First-principles data

WC run on rutile VO2 (P42/mnm), (001) surface, 7.1 Å film (remark: doubtful: it includes the strain energy of another functional's geometry) finished: E_surf = 1.42 J/m2
GGA-PBE run on orthorhombic FeNiB2 (1 0 0) (No. 31), 4.6 Å slab (remark: doubtful) finished: E_surf = 2.95 J/m2
GGA-PBEsol run on Ni2GeNb (Pmmn), (100) surface, 4.0 Å film (remark: doubtful: it includes the strain energy of another functional's geometry) finished: E_surf = 2.31 J/m2
revPBE run on K2PtSi2 (P-3m1), (11-20) surface, 11.5 Å film (remark: doubtful: it includes the strain energy of another functional's geometry) finished: E_surf = 0.12 J/m2
LDA run on OsS2 (Pnnm), (100) surface, 4.5 Å film (remark: doubtful: it includes the strain energy of another functional's geometry) finished: E_surf = 2.58 J/m2
r²SCAN run on trigonal ordered HgSe0.5Te0.5 (11-20) (No. 156), 9.1 Å slab (remark: doubtful: it includes the strain energy of another functional's geometry) finished: E_surf = 0.10 J/m2
GGA-PBE run on L12 Au3Ni (1 1 1) (No. 221), 11.5 Å slab (remark: doubtful: it includes the strain energy of another functional's geometry) finished: E_surf = 0.82 J/m2
LDA run on trigonal GaAlNP (11-20) (No. 156), 3.5 Å slab (remark: doubtful: it includes the strain energy of another functional's geometry) finished: E_surf = 0.51 J/m2